Simulation summary

compound  system  method  remark  result
bare AlN(10-10)  ordered monolayer of the thiol C11H22S (R-SH → RS* + H*, R = undec-10-enyl, H* on a surface anion), 3.24 molecules per nm², 1 per cell  rev-vdW-DF2  not checked against measurements  ΔE_rxn per molecule (vs uncoated surface + gas, negative if favourable) -3.83 eV; area-normalized reaction energy with respect to the uncoated substrate and the vapor (negative values favorable) -12.4 eV/nm²
clean (100) facet of TiN  ordered monolayer of the alcohol C18H38O (R-OH → RO* + ½ H2, R = octadecyl), molecular coverage 3.74 nm⁻², 1 per periodic cell  BEEF-vdW on rev-vdW-DF2 geometries  not checked against measurements  ΔE_rxn per molecule (vs uncoated surface + gas, negative if favourable) -2.38 eV; work function of the bare surface 3.15 eV
wurtzite ZnO, clean (10-10) surface  ordered monolayer of the phosphonic acid C2H7O3P (R-PO(OH)2 → RPO3H* + H*, R = ethyl, H* on a surface anion), molecular coverage 2.39 nm⁻², 2 per periodic cell  BEEF-vdW on rev-vdW-DF2 geometries  not checked against measurements; protons moved, so the layer isn't quite the equation's product  ΔE_rxn per molecule (vs uncoated surface + gas, negative if favourable) -3.09 eV
(100) face of bare copper  ordered monolayer of C6H6O (R-OH → RO* + ½ H2, R = phenyl), molecular coverage 5.26 nm⁻², 2 per periodic cell  BEEF-vdW on rev-vdW-DF2 geometries  not checked against measurements  ΔE_rxn per molecule (vs uncoated surface + gas, negative if favourable) -0.23 eV; work function of the bare surface 4.74 eV
(110) face of bare niobium  ordered monolayer of the amine C8H19N (R-NH2 → RNH2*, R = octyl), molecular coverage 4.34 nm⁻², 1 per periodic cell  r2SCAN+rVV10 on rev-vdW-DF2 geometries  not checked against measurements  ΔE_rxn per molecule (vs uncoated surface + gas, negative if favourable) -1.56 eV; work function of the bare surface 4.68 eV
bare monoclinic HfO2(001)  ordered monolayer of the phosphonic acid C6H2F5O3P (R-PO(OH)2 → RPO3H* + H*, R = pentafluorophenyl, H* on a surface anion), 1.9 molecules per nm², 1 per cell  BEEF-vdW on rev-vdW-DF2 geometries  not checked against measurements; the surface may rebuild to a lower form; protons moved, so the layer isn't quite the equation's product; includes a rearrangement of the surface; the reference surface relaxed to a lower form  ΔE_rxn per molecule (vs uncoated surface + gas, negative if favourable) -3.69 eV
clean (110) facet of RuAl  ordered monolayer of the phosphonic acid C12H24F3O3P (R-PO(OH)2 → RPO3H* + ½ H2, R = 12,12,12-trifluorododecyl), molecular coverage 3.99 nm⁻², 1 per periodic cell  r2SCAN+rVV10 on rev-vdW-DF2 geometries  not checked against measurements; r2SCAN+rVV10's magnetism here may be an artefact  ΔE_rxn per molecule (vs uncoated surface + gas, negative if favourable) -2.97 eV; work function of the bare surface 4.81 eV
(111) face of bare rhodium  ordered monolayer of the carboxylic acid C12H24O2 (R-COOH → RCOO* + ½ H2, R = undecyl), molecular coverage 4.02 nm⁻², 1 per periodic cell  r2SCAN+rVV10 on rev-vdW-DF2 geometries  not checked against measurements  ΔE_rxn per molecule (vs uncoated surface + gas, negative if favourable) -1.90 eV; work function of the bare surface 5.24 eV
bare rutile SnO2(110)  ordered monolayer of the carboxylic acid C5H10O2 (R-COOH → RCOO* + H*, R = butyl, H* on a surface anion), 2.33 molecules per nm², 1 per cell  optB88-vdW on rev-vdW-DF2 geometries  not checked against measurements; sensitive to the slab's thickness  ΔE_rxn per molecule (vs uncoated surface + gas, negative if favourable) -3.07 eV
clean (10-10) facet of GaN  ordered monolayer of the carboxylic acid C7HF5O2 (R-COOH → RCOO* + H*, R = pentafluorophenyl, H* on a surface anion), molecular coverage 3.04 nm⁻², 1 per periodic cell  optB88-vdW on rev-vdW-DF2 geometries  not checked against measurements  ΔE_rxn per molecule (vs uncoated surface + gas, negative if favourable) -4.09 eV
(10-10) face of bare ruthenium  ordered monolayer of the carboxylic acid C13H26O2 (R-COOH → RCOO* + ½ H2, R = dodecyl), molecular coverage 4.36 nm⁻², 1 per periodic cell  optB88-vdW on rev-vdW-DF2 geometries  not checked against measurements  ΔE_rxn per molecule (vs uncoated surface + gas, negative if favourable) -3.29 eV
(111) face of bare platinum  ordered monolayer of the phosphonic acid C12H11O3P (R-PO(OH)2 → RPO3H* + ½ H2, R = biphenyl-4-yl), molecular coverage 3.75 nm⁻², 1 per periodic cell  optB88-vdW on rev-vdW-DF2 geometries  not checked against measurements  ΔE_rxn per molecule (vs uncoated surface + gas, negative if favourable) -1.83 eV
clean θ-TaN(0001) (Ta-terminated)  ordered monolayer of the amine C10H6F17N (R-NH2 → RNH2*, R = 1H,1H,2H,2H-perfluorodecyl), molecular coverage 3.84 nm⁻², 2 per periodic cell  optB88-vdW on rev-vdW-DF2 geometries  not checked against measurements; the uncoated surface has a lower, rebuilt form  ΔE_rxn per molecule (vs uncoated surface + gas, negative if favourable) -2.36 eV
(111) face of bare nickel  ordered monolayer of the phosphonic acid C12H24F3O3P (R-PO(OH)2 → RPO3H* + ½ H2, R = 12,12,12-trifluorododecyl), molecular coverage 3.21 nm⁻², 1 per periodic cell  optB88-vdW on rev-vdW-DF2 geometries  not checked against measurements  ΔE_rxn per molecule (vs uncoated surface + gas, negative if favourable) -2.96 eV
bare W(110)  ordered monolayer of the thiol C11H25NS (R-SH → RS* + ½ H2, R = 11-aminoundecyl), 4.04 molecules per nm², 2 per cell  r2SCAN+rVV10 on rev-vdW-DF2 geometries  not checked against measurements  ΔE_rxn per molecule (vs uncoated surface + gas, negative if favourable) -3.57 eV; work function of the bare surface 5.02 eV
bare Al(111)  ordered monolayer of the phosphonic acid C2H7O3P (R-PO(OH)2 → RPO3H* + ½ H2, R = ethyl), 4.15 molecules per nm², 2 per cell  rev-vdW-DF2  not checked against measurements; a thicker slab binds a little more weakly  ΔE_rxn per molecule (vs uncoated surface + gas, negative if favourable) -2.62 eV; area-normalized reaction energy with respect to the uncoated substrate and the vapor (negative values favorable) -10.9 eV/nm²
(111) face of bare gold  ordered monolayer of the sulfonic acid C10H5F17O3S (R-SO3H → RSO3* + ½ H2, R = 1H,1H,2H,2H-perfluorodecyl), molecular coverage 3.43 nm⁻², 1 per periodic cell  optB88-vdW on rev-vdW-DF2 geometries  not checked against measurements; without the herringbone reconstruction  ΔE_rxn per molecule (vs uncoated surface + gas, negative if favourable) -1.44 eV
(111) face of bare iridium  ordered monolayer of the phosphonic acid C6H2F5O3P (R-PO(OH)2 → RPO3H* + ½ H2, R = pentafluorophenyl), molecular coverage 2.62 nm⁻², 1 per periodic cell  optB88-vdW on rev-vdW-DF2 geometries  not checked against measurements; a thicker slab probably binds a little more strongly  ΔE_rxn per molecule (vs uncoated surface + gas, negative if favourable) -1.68 eV
(111) face of bare silver  ordered monolayer of the phosphonic acid C18H39O3P (R-PO(OH)2 → RPO3* + H2, R = octadecyl), molecular coverage 4.63 nm⁻², 1 per periodic cell  optB88-vdW on rev-vdW-DF2 geometries  not checked against measurements  ΔE_rxn per molecule (vs uncoated surface + gas, negative if favourable) -1.84 eV
clean (100) facet of MgO  ordered monolayer of the thiol C8H18S (R-SH → RS* + H*, R = octyl, H* on a surface anion), molecular coverage 4.55 nm⁻², 2 per periodic cell  BEEF-vdW on rev-vdW-DF2 geometries  not checked against measurements; protons moved, so the layer isn't quite the equation's product  ΔE_rxn per molecule (vs uncoated surface + gas, negative if favourable) -0.82 eV